Computed values

the gas-phase reaction CF → C + F
functional: PBE0-D3(BJ)
bond dissociation energy at 298 K (as an enthalpy): 557.4 kJ mol⁻¹
ΔrS(298 K, 1 bar): 104 J/(mol K)

the gas-phase reaction TeI → Te + I
functional: r2SCAN-D4//PBE0-D3(BJ)
remark: spin-orbit coupling is treated only roughly
bond dissociation energy at 298 K (as an enthalpy): 186.4 kJ mol⁻¹

gas-phase reaction Hf(SiMe3)Cl3 → HfCl3 + SiMe3
functional: PBE0-D3(BJ)
remark: not checked against measurements
bond dissociation energy at 298 K (as an enthalpy): 249.9 kJ mol⁻¹
ΔrS(298 K, 1 bar): 174 J/(mol K)

gas-phase reaction WF5Cl → WF5 + Cl
functional: ωB97M(2)//PBE0-D3(BJ)
bond dissociation energy at 298 K (as an enthalpy): 321.2 kJ mol⁻¹

gas-phase reaction BEt → B + Et
functional: ωB97M-V//PBE0-D3(BJ)
remark: not checked against measurements
bond dissociation energy at 298 K (as an enthalpy): 376.2 kJ mol⁻¹
Gibbs free energy change of the reaction at 298 K and 1 bar: 335 kJ mol⁻¹
Gibbs free energy change of the reaction at 500 K and 1 bar: 307 kJ mol⁻¹
Gibbs free energy change of the reaction at 700 K and 1 bar: 279 kJ mol⁻¹

gas-phase reaction Sb(nPr)Cl2 → SbCl2 + nPr
functional: PBE0-D3(BJ)
bond dissociation energy at 298 K (as an enthalpy): 230.6 kJ mol⁻¹
ΔrS(298 K, 1 bar): 186 J/(mol K)

the gas-phase reaction HfCl3(Me-amd) → HfCl3 + Me-amd, Me-amd: N,N'-dimethylacetamidinato
functional: ωB97M(2)//PBE0-D3(BJ)
remark: not checked against measurements
bond dissociation energy at 298 K (as an enthalpy): 503.3 kJ mol⁻¹

the gas-phase reaction Ta(NtBu)H3 → Ta(NtBu)H2 + H
functional: PBE0-D3(BJ)
remark: not checked against measurements
bond dissociation energy at 298 K (as an enthalpy): 324.0 kJ mol⁻¹
ΔrS(298 K, 1 bar): 126 J/(mol K)

gas-phase reaction Li(dmae) → Li + dmae, dmae: 2-dimethylaminoethoxo
functional: PBE0-D3(BJ)
remark: not checked against measurements
bond dissociation energy at 298 K (as an enthalpy): 382.2 kJ mol⁻¹
ΔrS(298 K, 1 bar): 135 J/(mol K)

gas-phase reaction GeCl(OiPr)3 → Ge(OiPr)3 + Cl
functional: r2SCAN-D4//PBE0-D3(BJ)
bond dissociation energy at 298 K (as an enthalpy): 400.7 kJ mol⁻¹

gas-phase reaction HfCpCl3 → HfCpCl2 + Cl
functional: CCSD(T)//PBE0-D3(BJ)
remark: not checked against measurements
bond dissociation energy at 298 K (as an enthalpy): 485.9 kJ mol⁻¹

gas-phase reaction GeCl3(OH) → GeCl2(OH) + Cl
functional: CCSD(T)//PBE0-D3(BJ)
bond dissociation energy at 298 K (as an enthalpy): 380.8 kJ mol⁻¹

gas-phase reaction InMe2(dmae) → InMe2 + dmae, dmae: 2-dimethylaminoethoxo
functional: PBE0-D3(BJ)
remark: not checked against measurements
bond dissociation energy at 298 K (as an enthalpy): 365.5 kJ mol⁻¹
ΔrS(298 K, 1 bar): 208 J/(mol K)

gas-phase reaction Hf(NMe2)3(OSiH3) → Hf(NMe2)2(OSiH3) + NMe2
functional: CCSD(T)//PBE0-D3(BJ)
remark: not checked against measurements
bond dissociation energy at 298 K (as an enthalpy): 396.6 kJ mol⁻¹

gas-phase reaction V(NEt2)4 → V(NEt2)3 + NEt2
functional: PBE0-D3(BJ)
remark: not checked against measurements
bond dissociation energy at 298 K (as an enthalpy): 270.1 kJ mol⁻¹
ΔrS(298 K, 1 bar): 213 J/(mol K)

gas-phase reaction AuMe(CNMe) → AuMe + CNMe, CNMe: methyl isocyanide
functional: ωB97M(2)//PBE0-D3(BJ)
remark: this method missed its lab check
bond dissociation energy at 298 K (as an enthalpy): 177.3 kJ mol⁻¹